Calculated properties

S phase (Al$_2$CuMg), (010)-oriented surface, t$_{film}$ = 9.2 Å by r2SCAN (remark: doubtful) → density of states within about 0.2 eV of the Fermi level 0.369 states/eV per atom
MoGeO4 (space group Cmmm), (010) surface, 6.7 Å film by PBE (remark: not the ground state) → density of states within about 0.2 eV of the Fermi level 0.377 states/eV per atom, spin polarisation near the Fermi level 52.28 %, largest spin moment on one atom 1.324 μB